Task: estimate the DFT (PBE) result for monoclinic NiBi2 in C2/m (-0.8% biaxial strain parallel to (001)).
Answer: density of states within about 0.2 eV of the Fermi level 0.477 states/eV per atom, energy relative to the unstrained cell 0.822 meV/atom and mean in-plane stress, positive in tension -0.639 GPa